Computed values

4H-SiC (P63mc, No. 186), As interstitial, in the lowest-energy configuration along its migration path
functional: HSE06 hybrid DFT
remark: not checked against measurements
lowest principal value of the elastic dipole (positive if it expands the crystal) (charge +3, Fermi level at the valence band top): 29.6 eV
middle principal value of the elastic dipole (positive if it expands the crystal) (charge +3, Fermi level at the valence band top): 36.5 eV
highest principal value of the elastic dipole (positive if it expands the crystal) (charge +3, Fermi level at the valence band top): 48.2 eV

beta-Ga2O3 (C2/m, No. 12), As substituting for O, global-minimum configuration found for each charge state
functional: HSE06 hybrid DFT
remark: not checked against measurements
lowest principal value of the elastic dipole (positive if it expands the crystal) (charge -1, Fermi level at the valence band top): 17.0 eV
middle principal value of the elastic dipole (positive if it expands the crystal) (charge -1, Fermi level at the valence band top): 18.7 eV
highest principal value of the elastic dipole (positive if it expands the crystal) (charge -1, Fermi level at the valence band top): 30.4 eV

ferroelectric orthorhombic HfO2, Si substituting for Hf complexed with a Hf monovacancy, in the lowest-energy configuration along its migration path
functional: DFT (PBEsol)
remark: a rival form or path lies close; not checked against measurements
lowest principal value of the elastic dipole (positive if it expands the crystal) (charge -4, Fermi level at the valence band top): 12.0 eV
middle principal value of the elastic dipole (positive if it expands the crystal) (charge -4, Fermi level at the valence band top): 17.7 eV
highest principal value of the elastic dipole (positive if it expands the crystal) (charge -4, Fermi level at the valence band top): 23.5 eV

wurtzite AlN (P63mc), K on Al's site, in its lowest form at each charge
functional: DD-r2SCAN
remark: not checked against measurements
lowest principal value of the elastic dipole (positive if it expands the crystal) (charge -1, Fermi level at the valence band top): 13.2 eV
middle principal value of the elastic dipole (positive if it expands the crystal) (charge -1, Fermi level at the valence band top): 26.0 eV
highest principal value of the elastic dipole (positive if it expands the crystal) (charge -1, Fermi level at the valence band top): 28.1 eV

α-quartz SiO2, Cd substituting for Si, global-minimum configuration found for each charge state
functional: r2SCAN meta-GGA
remark: not checked against measurements
lowest principal value of the elastic dipole (positive if it expands the crystal) (charge -2, Fermi level at the valence band top): 1.0 eV
middle principal value of the elastic dipole (positive if it expands the crystal) (charge -2, Fermi level at the valence band top): 3.2 eV
highest principal value of the elastic dipole (positive if it expands the crystal) (charge -2, Fermi level at the valence band top): 11.2 eV

diamond cubic Si, Sn interstitial, in the lowest-energy configuration along its migration path
functional: HSE06 hybrid DFT
remark: the same calculation in r2SCAN missed its lab check
lowest principal value of the elastic dipole (positive if it expands the crystal) (charge +2, Fermi level at the valence band top): 12.9 eV
middle principal value of the elastic dipole (positive if it expands the crystal) (charge +2, Fermi level at the valence band top): 15.1 eV
highest principal value of the elastic dipole (positive if it expands the crystal) (charge +2, Fermi level at the valence band top): 15.5 eV

InGaZnO4 (P2/m, No. 10), H interstitial, no cation disorder, lowest-energy geometry found on the diffusion pathway
functional: DFT (PBEsol)
remark: a rival form or path lies close; not checked against measurements
lowest principal value of the elastic dipole (positive if it expands the crystal) (charge +1, Fermi level at the valence band top): 1.6 eV
middle principal value of the elastic dipole (positive if it expands the crystal) (charge +1, Fermi level at the valence band top): 4.5 eV
highest principal value of the elastic dipole (positive if it expands the crystal) (charge +1, Fermi level at the valence band top): 10.2 eV

wurtzite GaN, Ga monovacancy complexed with the F interstitial, global-minimum configuration found for each charge state
functional: r2SCAN meta-GGA
remark: not checked against measurements
lowest principal value of the elastic dipole (positive if it expands the crystal) (charge -2, Fermi level at the valence band top): 7.1 eV
middle principal value of the elastic dipole (positive if it expands the crystal) (charge -2, Fermi level at the valence band top): 9.0 eV
highest principal value of the elastic dipole (positive if it expands the crystal) (charge -2, Fermi level at the valence band top): 13.1 eV

diamond (C), N substitutional complexed with a C self-interstitial, global-minimum configuration found for each charge state
functional: r2SCAN meta-GGA
lowest principal value of the elastic dipole (positive if it expands the crystal) (charge +1, Fermi level at the valence band top): 8.4 eV
middle principal value of the elastic dipole (positive if it expands the crystal) (charge +1, Fermi level at the valence band top): 19.8 eV
highest principal value of the elastic dipole (positive if it expands the crystal) (charge +1, Fermi level at the valence band top): 56.5 eV

β-Si3N4 (P63/m, No. 176), Ti substituting for Si, global-minimum configuration found for each charge state
functional: r2SCAN meta-GGA
remark: the supercell may bias an open shell's anisotropy; not checked against measurements
lowest principal value of the elastic dipole (positive if it expands the crystal) (charge -1, Fermi level at the valence band top): 9.3 eV
middle principal value of the elastic dipole (positive if it expands the crystal) (charge -1, Fermi level at the valence band top): 16.0 eV
highest principal value of the elastic dipole (positive if it expands the crystal) (charge -1, Fermi level at the valence band top): 21.5 eV

alpha-Al2O3, N interstitial, in the lowest-energy configuration along its migration path
functional: DFT (PBEsol)
remark: depends on the cell's size; not checked against measurements
lowest principal value of the elastic dipole (positive if it expands the crystal) (charge +3, Fermi level at the valence band top): 2.5 eV
middle principal value of the elastic dipole (positive if it expands the crystal) (charge +3, Fermi level at the valence band top): 2.5 eV
highest principal value of the elastic dipole (positive if it expands the crystal) (charge +3, Fermi level at the valence band top): 42.0 eV